Simulation summary

B3LYP-D4/C-PCM gives the first TS on the Si–N cleavage pathway for F⁻ attack on the SiCN model cluster Si(OH)₃-NHSi(CH₃)₃ in aqueous solution (3 further explicit waters, etchant at 1 mol/L, associative path; at this point: Si-F forms) a length of the Si–N bond to the leaving group of 1.733 Å, an imaginary frequency (absolute value) of 139 cm-1, a Si-F distance (forming bond) of 2.136 Å and a forming bond–leaving group bond angle of 84 deg.

HSE06 gives an O vacancy (charge +1; the missing O was bonded to 2 Ga and 1 Zn; nearest metals Ga at 1.6 Å, Zn at 1.9 Å, Ga at 2.5 Å, Ga at 3.0 Å and In at 3.5 Å) in amorphous multicomponent oxide with In, Ga and Zn cations in a mole ratio of 1:3:2 (remark: not checked against measurements; a learned potential made the glass; it may ionize in a larger cell) an energy relative to the average of the two neighboring charge states (positive if this form is never stable) of 0.31 eV.

non-spin-polarized r2SCAN+rVV10//rev-vdW-DF2 in VASP gives the reaction CH2CHCHCH2O* + O* → CH2CHCHCHO* + OH* on Rh(211) (remark: the same calculation in rev-vdW-DF2 missed its lab check; these minima needn't be the lowest) an intrinsic forward barrier from the minimum immediately before the transition state of 0.813 eV and an intrinsic reverse barrier from the local minimum adjoining the transition state on the product side of 1.118 eV.

HSE06 gives Ni on Ga's site in beta-Ga2O3 (space group C2/m) (charge -1, spin 1, on the Ga site with 6 O at a mean 2.00 Å, about Cs symmetry, nucleus: Ga with 6 O at 1.90 to 2.12 Å, 3.02 Å from the atom with the most spin, mean of 2 alike) (remark: the isotropic part lacks core polarization) a principal value of A(⁶⁹Ga) closest to zero of -5.28 MHz, an intermediate-magnitude principal value of the ⁶⁹Ga hyperfine tensor of -6.55 MHz and a principal value of A(⁶⁹Ga) with the greatest magnitude of -7.08 MHz.